Relaxed structures from a DFT study of Pd on Si's site at the 90° Shockley partial in Si (Fd-3m)

They can include metastable forms and reference structures, such as a clean host or a free molecule. Learned potentials proposed many of the starting structures, and made any amorphous part.

The defect in the dipole's cell (PdSi575, charge -2), relaxed in r2SCAN:
576
Lattice="18.8433 -18.9121 -0.0004 21.0148 18.9121 -0.0003 0 0 15.3992" pbc="T T T"
Si 16.443 -12.997 0.042
Si 23.079 -12.994 0.042
Si 18.659 -12.209 0.036
Si 25.253 -12.159 0.036
Si 11.928 -9.853 0.029
Si 7.476 -6.656 0.048
Si 9.706 -5.787 0.044
Si 30.708 5.795 0.047
Si 32.942 6.66 0.044
Si 26.258 9.056 0
Si 28.498 9.858 0.029
Si 15.142 12.205 0.002
Si 21.749 12.212 0.033
Si 17.324 13.014 0.028
Si 23.966 12.998 0.044
Si 21.002 -16.153 0.097
Si 16.533 -15.359 0.082
Si 9.697 -3.371 0.065
Si 31.76 -2.844 0.095
Si 5.063 -2.748 0.104
Si 35.331 2.75 0.088
Si 8.65 2.898 0.126
Si 30.71 3.387 0.074
Si 4.336 3.566 0.099
Si 17.212 15.368 0.072
Si 23.865 15.358 0.085
Si 19.394 16.165 0.083
Si 37.879 -0.395 0.151
Si 2.474 0.401 0.184
Si 35.585 0.384 0.179
Si 4.734 -0.392 0.256
Si 9.096 0.619 0.53
Si 31.288 -0.573 0.555
Si 11.368 0.629 1.421
Si 29.04 -0.615 1.496
Si 15.757 -0.396 1.69
Si 24.659 0.404 1.729
Si 26.362 -5.929 1.849
Si 26.423 -3.593 1.817
Si 13.153 -3.474 1.821
Si 19.898 -3.543 1.831
Si 28.634 -2.903 1.801
Si 15.454 -2.741 1.817
Si 22.131 -2.737 1.824
Si 22.408 -0.387 1.773
Si 18.022 0.394 1.754
Si 18.297 2.743 1.813
Si 24.974 2.749 1.835
Si 11.781 2.911 1.781
Si 20.533 3.547 1.828
Si 27.272 3.49 1.846
Si 13.997 3.597 1.8
Si 14.056 5.937 1.839
Si 15.29 -9.841 1.926
Si 21.941 -9.848 1.917
Si 28.519 -9.797 1.866
Si 17.521 -9.057 1.915
Si 24.137 -9.041 1.907
Si 30.735 -6.788 1.865
Si 17.556 -6.694 1.875
Si 24.158 -6.698 1.869
Si 32.908 -5.965 1.95
Si 13.086 -5.854 1.876
Si 19.788 -5.902 1.868
Si 20.638 5.907 1.865
Si 27.338 5.867 1.89
Si 16.26 6.712 1.857
Si 22.871 6.698 1.877
Si 9.687 6.799 1.859
Si 16.274 9.06 1.89
Si 22.9 9.062 1.914
Si 11.904 9.809 1.866
Si 25.132 9.847 1.929
Si 18.474 9.858 1.909
Si 18.43 12.213 1.945
Si 17.681 -16.146 2.011
Si 19.881 -15.354 2.012
Si 13.085 -13.019 1.975
Si 19.779 -12.998 1.966
Si 15.311 -12.212 1.962
Si 21.977 -12.202 1.961
Si 10.814 -9.025 1.956
Si 10.828 -6.621 1.957
Si 6.318 -5.885 1.978
Si 32.838 -3.63 2.005
Si 6.244 -3.514 2.015
Si 34.973 -2.753 2.02
Si 8.466 -2.649 2.026
Si 31.949 2.661 2.028
Si 5.439 2.768 2.033
Si 34.17 3.52 2.009
Si 7.568 3.66 2.038
Si 7.508 5.992 1.966
Si 29.595 6.635 1.96
Si 29.609 9.038 1.96
Si 25.105 12.218 1.963
Si 20.63 13.006 1.96
Si 20.519 15.363 2
Si 22.72 16.152 2.014
Si 1.384 -0.401 2.09
Si 38.977 0.402 2.072
Si 34.598 -0.405 2.18
Si 5.809 0.422 2.202
Si 8.089 -0.31 2.388
Si 32.321 0.327 2.402
Si 12.383 -0.304 3.418
Si 28.041 0.312 3.48
Si 25.75 -0.395 3.624
Si 14.681 0.405 3.591
Si 29.643 -3.743 3.746
Si 25.421 -2.74 3.734
Si 12.028 -2.646 3.738
Si 19.088 -0.4 3.694
Si 21.341 0.408 3.703
Si 15.005 2.75 3.717
Si 17.229 3.54 3.741
Si 10.777 3.758 3.733
Si 18.635 -9.843 3.845
Si 25.223 -9.825 3.837
Si 14.166 -9.049 3.847
Si 20.849 -9.049 3.837
Si 27.42 -9.049 3.793
Si 14.198 -6.668 3.807
Si 20.881 -6.69 3.798
Si 27.422 -6.728 3.777
Si 29.641 -6.049 3.778
Si 16.451 -5.903 3.795
Si 23.095 -5.887 3.79
Si 16.553 -3.54 3.751
Si 23.2 -3.53 3.753
Si 18.813 -2.751 3.752
Si 28.398 2.657 3.76
Si 21.616 2.76 3.755
Si 23.876 3.549 3.765
Si 17.327 5.899 3.778
Si 23.975 5.911 3.802
Si 10.781 6.063 3.772
Si 13.001 6.74 3.771
Si 19.544 6.698 3.794
Si 26.228 6.681 3.818
Si 13.002 9.06 3.792
Si 19.57 9.057 3.829
Si 15.198 9.84 3.826
Si 21.786 9.85 3.843
Si 21.003 -16.152 3.943
Si 16.549 -15.351 3.933
Si 16.451 -12.991 3.893
Si 23.08 -12.993 3.892
Si 18.667 -12.203 3.886
Si 25.253 -12.159 3.885
Si 11.928 -9.85 3.88
Si 7.473 -6.652 3.9
Si 9.706 -5.787 3.895
Si 9.697 -3.37 3.915
Si 35.352 2.758 3.946
Si 30.729 3.384 3.921
Si 4.337 3.567 3.947
Si 30.716 5.8 3.897
Si 32.947 6.664 3.898
Si 26.255 9.061 3.853
Si 28.494 9.863 3.883
Si 15.163 12.175 3.867
Si 21.749 12.211 3.879
Si 17.338 13.004 3.881
Si 23.965 12.998 3.892
Si 17.235 15.356 3.932
Si 23.865 15.358 3.931
Si 19.413 16.162 3.938
Si 31.773 -2.88 3.959
Si 5.063 -2.748 3.951
Si 37.942 -0.392 4.022
Si 2.474 0.401 4.019
Si 8.65 2.897 3.976
Si 4.734 -0.392 4.096
Si 35.685 0.401 4.075
Si 31.329 -0.606 4.388
Si 9.093 0.618 4.381
Si 29.074 -0.611 5.328
Si 11.365 0.627 5.272
Si 15.756 -0.395 5.545
Si 22.428 -0.386 5.621
Si 18.02 0.396 5.614
Si 24.693 0.403 5.578
Si 11.78 2.91 5.632
Si 28.519 -9.797 5.715
Si 30.735 -6.784 5.713
Si 17.559 -6.692 5.725
Si 24.163 -6.691 5.72
Si 13.086 -5.853 5.728
Si 19.79 -5.9 5.719
Si 26.369 -5.921 5.699
Si 26.434 -3.582 5.666
Si 13.152 -3.473 5.672
Si 19.902 -3.54 5.681
Si 28.65 -2.897 5.653
Si 15.453 -2.74 5.67
Si 22.137 -2.734 5.675
Si 18.294 2.746 5.668
Si 24.984 2.75 5.683
Si 20.532 3.548 5.685
Si 27.283 3.483 5.695
Si 13.997 3.596 5.652
Si 14.056 5.935 5.692
Si 20.636 5.908 5.718
Si 27.343 5.864 5.738
Si 16.263 6.703 5.71
Si 22.869 6.699 5.732
Si 9.686 6.799 5.709
Si 16.281 9.047 5.746
Si 11.903 9.812 5.714
Si 13.089 -13.018 5.828
Si 19.785 -12.993 5.817
Si 15.315 -12.21 5.813
Si 21.982 -12.198 5.811
Si 15.292 -9.84 5.777
Si 21.945 -9.843 5.767
Si 17.523 -9.055 5.766
Si 10.815 -9.024 5.807
Si 24.141 -9.036 5.758
Si 10.828 -6.62 5.809
Si 32.917 -5.981 5.801
Si 6.315 -5.883 5.829
Si 7.507 5.991 5.816
Si 29.601 6.632 5.813
Si 29.61 9.037 5.807
Si 22.898 9.063 5.767
Si 25.13 9.849 5.782
Si 18.478 9.852 5.759
Si 18.439 12.206 5.799
Si 25.103 12.22 5.815
Si 20.637 13.001 5.811
Si 17.695 -16.141 5.864
Si 19.891 -15.349 5.862
Si 32.856 -3.651 5.866
Si 6.241 -3.511 5.866
Si 34.987 -2.761 5.869
Si 8.464 -2.648 5.876
Si 1.421 -0.399 5.943
Si 39.037 0.413 5.929
Si 31.958 2.655 5.878
Si 5.436 2.768 5.883
Si 34.178 3.522 5.863
Si 7.566 3.659 5.888
Si 20.532 15.357 5.854
Si 22.73 16.151 5.865
Si 34.631 -0.41 6.026
Si 5.797 0.42 6.052
Si 8.082 -0.31 6.237
Si 32.353 0.318 6.23
Si 12.38 -0.305 7.269
Si 28.087 0.312 7.342
Si 14.676 0.405 7.443
Si 19.106 -0.399 7.547
Si 25.787 -0.396 7.476
Si 27.421 -9.046 7.642
Si 20.885 -6.689 7.648
Si 27.426 -6.726 7.627
Si 29.644 -6.042 7.628
Si 16.453 -5.901 7.646
Si 23.098 -5.884 7.641
Si 29.657 -3.737 7.601
Si 16.557 -3.539 7.602
Si 23.207 -3.527 7.603
Si 18.819 -2.749 7.604
Si 25.428 -2.736 7.585
Si 12.027 -2.646 7.589
Si 21.37 0.405 7.562
Si 15.004 2.749 7.569
Si 28.416 2.661 7.61
Si 21.625 2.757 7.608
Si 17.227 3.541 7.596
Si 23.888 3.541 7.619
Si 10.775 3.758 7.583
Si 17.327 5.899 7.634
Si 10.78 6.064 7.622
Si 12.999 6.745 7.621
Si 19.543 6.699 7.647
Si 12.999 9.066 7.643
Si 16.457 -12.987 7.743
Si 23.081 -12.992 7.743
Si 18.67 -12.201 7.736
Si 25.254 -12.158 7.735
Si 11.93 -9.851 7.731
Si 18.638 -9.841 7.696
Si 25.224 -9.824 7.687
Si 14.167 -9.048 7.698
Si 20.851 -9.047 7.687
Si 7.473 -6.652 7.748
Si 14.199 -6.668 7.657
Si 9.705 -5.786 7.745
Si 30.72 5.791 7.747
Si 23.98 5.906 7.653
Si 26.233 6.673 7.669
Si 19.57 9.058 7.684
Si 26.257 9.056 7.702
Si 15.199 9.836 7.676
Si 21.786 9.851 7.697
Si 28.495 9.863 7.73
Si 15.166 12.167 7.722
Si 21.749 12.212 7.735
Si 17.341 12.997 7.729
Si 23.965 13 7.746
Si 21.004 -16.152 7.798
Si 16.555 -15.347 7.783
Si 9.695 -3.37 7.765
Si 31.793 -2.888 7.806
Si 5.063 -2.747 7.805
Si 35.363 2.758 7.796
Si 8.648 2.897 7.826
Si 30.744 3.379 7.778
Si 4.337 3.567 7.798
Si 32.95 6.662 7.751
Si 17.243 15.346 7.782
Si 23.866 15.36 7.787
Si 19.419 16.159 7.785
Si 37.977 -0.391 7.853
Si 2.475 0.402 7.887
Si 35.74 0.409 7.899
Si 4.734 -0.391 7.957
Si 31.405 -0.604 8.23
Si 9.09 0.618 8.23
Si 11.363 0.628 9.122
Si 29.155 -0.619 9.183
Si 15.756 -0.396 9.392
Si 26.368 -5.92 9.547
Si 26.441 -3.583 9.512
Si 13.153 -3.473 9.522
Si 19.911 -3.538 9.532
Si 28.651 -2.888 9.504
Si 15.453 -2.741 9.519
Si 22.148 -2.733 9.528
Si 22.467 -0.387 9.481
Si 18.02 0.395 9.459
Si 24.75 0.392 9.45
Si 18.297 2.745 9.517
Si 25.002 2.744 9.538
Si 11.779 2.91 9.482
Si 20.534 3.549 9.533
Si 13.995 3.597 9.501
Si 14.055 5.937 9.541
Si 15.297 -9.836 9.626
Si 21.944 -9.846 9.617
Si 28.519 -9.794 9.566
Si 17.525 -9.052 9.616
Si 24.14 -9.037 9.608
Si 30.732 -6.77 9.57
Si 17.563 -6.689 9.575
Si 24.165 -6.693 9.569
Si 32.917 -5.973 9.648
Si 13.086 -5.853 9.577
Si 19.794 -5.897 9.569
Si 27.3 3.474 9.552
Si 20.637 5.909 9.568
Si 27.352 5.858 9.588
Si 16.26 6.709 9.564
Si 22.871 6.699 9.581
Si 9.686 6.802 9.559
Si 16.277 9.055 9.603
Si 22.9 9.062 9.617
Si 11.9 9.824 9.566
Si 25.132 9.848 9.631
Si 18.476 9.856 9.613
Si 17.687 -16.145 9.718
Si 19.885 -15.353 9.714
Si 13.097 -13.021 9.678
Si 19.781 -12.996 9.669
Si 15.318 -12.207 9.661
Si 21.979 -12.2 9.662
Si 10.815 -9.023 9.656
Si 10.829 -6.619 9.657
Si 6.317 -5.885 9.68
Si 32.84 -3.648 9.737
Si 6.242 -3.512 9.717
Si 34.982 -2.768 9.704
Si 8.465 -2.648 9.727
Si 31.987 2.61 9.717
Si 5.437 2.769 9.735
Si 34.179 3.52 9.71
Si 7.567 3.661 9.738
Si 7.507 5.993 9.666
Si 29.603 6.64 9.655
Si 29.61 9.038 9.654
Si 18.433 12.21 9.655
Si 25.105 12.219 9.665
Si 20.632 13.005 9.665
Si 20.526 15.361 9.71
Si 22.724 16.152 9.72
Si 1.399 -0.4 9.806
Si 34.696 -0.41 9.824
Si 39.001 0.405 9.802
Si 5.803 0.422 9.906
Si 8.085 -0.31 10.09
Si 32.463 0.263 10.081
Si 12.381 -0.304 11.117
Si 28.231 0.29 11.245
Si 25.878 -0.417 11.342
Si 14.676 0.405 11.29
Si 16.558 -3.54 11.45
Si 25.444 -2.747 11.441
Si 12.028 -2.646 11.438
Si 19.101 -0.401 11.388
Si 21.36 0.406 11.395
Si 15.004 2.749 11.417
Si 17.227 3.541 11.443
Si 10.775 3.76 11.433
Si 18.634 -9.846 11.545
Si 25.224 -9.824 11.537
Si 20.848 -9.051 11.537
Si 14.169 -9.046 11.546
Si 27.419 -9.041 11.491
Si 14.201 -6.667 11.506
Si 20.885 -6.692 11.497
Si 27.426 -6.72 11.475
Si 29.636 -6.008 11.478
Si 16.453 -5.901 11.494
Si 23.099 -5.888 11.49
Si 29.67 -3.694 11.457
Si 23.217 -3.531 11.453
Si 18.817 -2.75 11.45
Si 28.44 2.648 11.466
Si 21.627 2.757 11.453
Si 23.889 3.543 11.462
Si 17.327 5.899 11.483
Si 23.982 5.907 11.5
Si 10.78 6.065 11.472
Si 12.999 6.745 11.47
Si 19.543 6.7 11.496
Si 26.236 6.674 11.515
Si 12.998 9.066 11.49
Si 19.57 9.059 11.534
Si 15.192 9.849 11.532
Si 21.786 9.851 11.545
Si 21.001 -16.153 11.648
Si 16.54 -15.358 11.635
Si 16.447 -12.996 11.593
Si 23.08 -12.993 11.593
Si 18.662 -12.207 11.587
Si 25.252 -12.158 11.585
Si 11.933 -9.847 11.578
Si 7.475 -6.655 11.599
Si 9.707 -5.787 11.594
Si 9.697 -3.371 11.615
Si 31.748 -2.702 11.573
Si 35.344 2.746 11.648
Si 30.754 3.391 11.598
Si 4.335 3.566 11.649
Si 30.731 5.803 11.579
Si 32.951 6.673 11.591
Si 26.259 9.056 11.551
Si 28.496 9.859 11.58
Si 15.152 12.186 11.578
Si 21.749 12.212 11.584
Si 17.33 13.008 11.584
Si 23.965 12.999 11.595
Si 17.224 15.36 11.631
Si 23.865 15.359 11.637
Si 19.403 16.164 11.641
Si 5.062 -2.748 11.655
Si 37.918 -0.392 11.738
Si 2.473 0.401 11.737
Si 8.649 2.898 11.676
Si 4.733 -0.392 11.806
Si 35.648 0.386 11.792
Pd 31.111 -0.433 11.925
Si 9.092 0.619 12.081
Si 11.365 0.629 12.971
Si 29.129 -0.622 13.225
Si 15.757 -0.396 13.239
Si 22.449 -0.39 13.307
Si 18.02 0.395 13.304
Si 24.721 0.393 13.254
Si 11.78 2.911 13.331
Si 13.996 3.597 13.35
Si 28.517 -9.792 13.413
Si 30.724 -6.773 13.403
Si 17.559 -6.694 13.424
Si 24.157 -6.704 13.419
Si 13.087 -5.853 13.426
Si 19.79 -5.901 13.416
Si 26.358 -5.936 13.399
Si 26.43 -3.607 13.376
Si 13.154 -3.473 13.371
Si 19.907 -3.543 13.377
Si 28.627 -2.898 13.373
Si 15.454 -2.74 13.367
Si 22.142 -2.736 13.37
Si 18.297 2.745 13.364
Si 24.999 2.742 13.376
Si 20.535 3.549 13.379
Si 27.294 3.48 13.385
Si 14.055 5.937 13.39
Si 20.638 5.908 13.415
Si 27.35 5.86 13.435
Si 16.261 6.709 13.412
Si 22.872 6.699 13.427
Si 9.685 6.803 13.408
Si 16.276 9.055 13.45
Si 11.899 9.822 13.411
Si 13.08 -13.026 13.52
Si 19.778 -12.999 13.517
Si 15.305 -12.215 13.512
Si 21.976 -12.204 13.511
Si 21.94 -9.851 13.466
Si 15.29 -9.844 13.475
Si 17.52 -9.057 13.464
Si 10.816 -9.024 13.504
Si 24.134 -9.045 13.457
Si 10.83 -6.62 13.507
Si 6.318 -5.885 13.529
Si 32.882 -5.914 13.482
Si 32.787 -3.563 13.498
Si 7.507 5.993 13.516
Si 29.606 6.628 13.499
Si 29.614 9.032 13.504
Si 22.9 9.063 13.465
Si 25.133 9.848 13.479
Si 18.474 9.859 13.462
Si 18.431 12.214 13.502
Si 25.105 12.218 13.514
Si 20.631 13.005 13.514
Si 17.684 -16.146 13.567
Si 19.881 -15.354 13.564
Si 6.243 -3.513 13.566
Si 34.946 -2.745 13.554
Si 8.466 -2.648 13.576
Si 39 0.406 13.648
Si 31.919 2.655 13.574
Si 5.437 2.769 13.584
Si 34.153 3.509 13.556
Si 7.567 3.661 13.588
Si 20.521 15.361 13.557
Si 22.721 16.151 13.569
Si 1.398 -0.401 13.655
Si 34.444 -0.422 13.679
Si 5.803 0.421 13.755
Si 8.086 -0.31 13.939
Si 32.09 0.314 13.882
Si 12.383 -0.305 14.966
Si 27.99 0.321 15.066
Si 14.678 0.405 15.139
Si 19.1 -0.401 15.233
Si 25.725 -0.408 15.193
Si 21.359 0.406 15.236
Si 27.419 -9.049 15.343
Si 20.878 -6.696 15.347
Si 27.422 -6.729 15.327
Si 29.643 -6.053 15.332
Si 16.451 -5.903 15.343
Si 23.09 -5.893 15.338
Si 29.644 -3.751 15.301
Si 16.557 -3.54 15.298
Si 23.195 -3.537 15.303
Si 18.817 -2.751 15.297
Si 25.412 -2.752 15.285
Si 12.028 -2.646 15.287
Si 15.005 2.749 15.266
Si 28.389 2.663 15.321
Si 21.624 2.757 15.299
Si 17.228 3.539 15.291
Si 23.886 3.543 15.304
Si 10.777 3.76 15.282
Si 17.328 5.897 15.331
Si 23.981 5.907 15.347
Si 10.781 6.066 15.32
Si 13 6.746 15.318
Si 19.544 6.699 15.344
Si 12.997 9.068 15.336
Si 18.631 -9.848 15.395
Si 25.223 -9.826 15.387
Si 14.165 -9.05 15.395
Si 20.845 -9.054 15.386
Si 14.198 -6.67 15.355
Si 26.233 6.675 15.362
Si 19.57 9.059 15.381
Si 15.188 9.862 15.37
Si 21.786 9.851 15.394
